Calculated properties

| compound | symmetry | case | functional | remark | isotropic ¹⁹⁵Pt hyperfine coupling a [MHz] |
|---|---|---|---|---|---|
| 4H-SiC | P63mc | interstitial Pt, 4H polytype, charge +1, spin 1/2, about C1 symmetry, nucleus: Pt with 3 C at 1.93 to 2.18 Å and 4 Si at 2.14 to 2.53 Å, part of the defect, 1.93 Å from the atom with the most spin | r2SCAN on HSE06 geometries | transition-metal guests' couplings missed their lab check; much of the isotropic part may be the PAW potential's error; the orbital term is left out, and may be large; in a test radical the isotropic part was over 25% off the all-electron value | -309 |